Compound	Space group	Case	Functional	Remark	Result
hexagonal Fe3As	P63/mmc	(10-10) slab, film 8.7 angstroms in thickness	r2SCAN	-	density of states within about 0.2 eV of the Fermi energy 0.584 states/eV per atom; spin polarisation in the vicinity of the Fermi level -33.17 %; largest on-site spin moment 2.936 μ_B
GaAlNSb	Cc	(010) surface, 11.2 Å film	MACE-MPA-0 (machine-learned potential)	-	surface formation energy 0.41 J m⁻²
Nb3W3Al2	R32	-	PET-OMAD-S (machine-learned potential)	-	second-order elastic constant C44 100.5 GPa; highest Γ-point phonon frequency of the simulation cell 312.7 cm-1; Poisson's ratio from the Hill-averaged bulk and shear moduli 0.304; longitudinal wave speed c_L in a polycrystal 5.176 km/s; transverse wave speed c_T in a polycrystalline solid 2.744 km/s; Θ_D (elastic) 361.9 K
CaPtGa2	Cmcm	(010) surface, 5.0 Å film	HSE06	-	E_vac − E_F 2.97 eV
Au5Cu4Ge	P4/mmm	(101) surface, 6.1 Å film	vdW-DF	-	calculated band gap E_g 0.00 eV
monoclinic LaSeO3F	P21/m	(010) slab, film 3.7 angstroms in thickness	HSE12s	doubtful: it includes the strain energy of another functional's geometry	surface formation energy 0.49 J m⁻²
trigonal ordered Rb0.5K0.5PbAs	P3m1	neutral vacancy on the K sublattice, 24-atom host supercell	MS1	-	calculated maximum bandgap in the neighbourhood of the Fermi energy 0.433 eV; calculated energy gap between occupied and unoccupied states 0.000 eV
monoclinic Zn2CdS3	Cc	(010) slab, film 5.9 angstroms in thickness	PET-OMat-S (machine-learned potential)	-	surface formation energy 0.42 J m⁻²
orthorhombic GaInSc4N6	Pmm2	-	HSE06	-	calculated maximum bandgap in the neighbourhood of the Fermi energy 1.845 eV; calculated energy gap between occupied and unoccupied states 1.845 eV
TaVP2O10	P4mm	-	r2SCAN	-	Θ_D (elastic) 525.2 K
La2Sc4As2S	Cm	-	r2SCAN	-	average distance from Sc to its 2 nearest neighbors 2.681 Å; average distance from La to its 2 nearest neighbors 2.990 Å
trigonal Hf2ScN3	P-3m1	-	r2SCAN+SOC	doubtful: it includes the strain energy of another functional's geometry	formation energy -2.04 eV per atom